Computed values

1. rhombohedral barium bismuthate (R$\bar{3}$, rhombohedral), cobalt substituting for bismuth (Co$_{Bi}$) (site 2 of 2), site fraction 1/6: GGA-PBEsol (remark: doubtful: the moment doesn't fit the electron count, so bands are partly filled on this k-mesh) density of electronic states g(E) within roughly 0.4 eV on either side of the Fermi level 0.228 states/eV per atom, near-E$_{F}$ spin polarization -55.74 %, total spin moment m$_{s}$ of the cell 1.542 μB, maximum site-projected spin moment 1.152 μB
2. HfZr$_{5}$In$_{6}$(001) surface (Immm, orthorhombic), thickness t = 13.2 Å: GGA-PBEsol density of electronic states g(E) within roughly 0.2 eV on either side of the Fermi level 0.759 states/eV per atom
3. niobium(001) surface (Cccm, orthorhombic), thickness t = 4.8 Å: EAM (force field) surface energy per unit area 1.7 J m⁻²; vs experiment: Nb (Im-3m): mean surface energy 2.1 J/m² (high temperature, near melting point)
4. Mg$_{3}$HgZn$_{2}$Te$_{6}$ (P3m1, trigonal), neutral missing tellurium atom (V$_{Te}$) (site 3 of 6), supercell size: 36 atoms, reference: pure elements: r²SCAN formation energy E$_{f}$ 3.7 eV
5. Hf$_{2}$CSe MAX phase(11$\bar{2}$0) surface, thickness t = 5.1 Å: r²SCAN surface energy per unit area 2.2 J m⁻²
6. MgSnSb$_{2}$(110) surface (I$\bar{4}$2d, tetragonal), thickness t = 9.2 Å: vdW-DF3-opt1 ionization energy 5.0 eV
7. Sc$_{8}$BiSbTe$_{6}$ (Fmm2, orthorhombic): GGA-PBEsol polycrystalline longitudinal sound velocity 4.456 km s⁻¹, polycrystalline transverse sound velocity 2.514 km s⁻¹, elastic Debye temperature θ$_{D}$ 284.8 K
8. MgZn$_{7}$O$_{8}$ (C2/m, monoclinic), neutral native oxygen interstitial (O$_{i}$), supercell size: 48 atoms, reference: pure elements: r2SCAN+rVV10 formation energy E$_{f}$ 1.9 eV
9. osmium disilicide(001) surface (Cmce, orthorhombic), thickness t = 10.3 Å: r²SCAN surface energy per unit area 2.2 J m⁻²
10. PZT 50/50 (R3m, rhombohedral), tantalum substituting for titanium (Ta$_{Ti}$), site fraction 1/4: HSE calculated largest gap near E$_{F}$ 3.787 eV, calculated highest occupied to lowest unoccupied eigenvalue gap 0.000 eV
11. BaIrSbO$_{6}$(11$\bar{2}$0) surface (P312, trigonal), thickness t = 8.0 Å: HSE net magnetization 0.1 μB per atom
12. KNa$_{2}$Cu$_{3}$P$_{2}$ (R$\bar{3}$m, rhombohedral), silver substituting for copper (Ag$_{Cu}$), site fraction 1/12: DFT-LDA (remark: doubtful: it includes the strain energy of another functional's geometry) substitutional energy 0.2 eV